Simulation summary

compound  symmetry  theory  calculated band gap [eV]
ordered In0.5Ga0.5Te  P-6m2  PBE0@PBE  1.38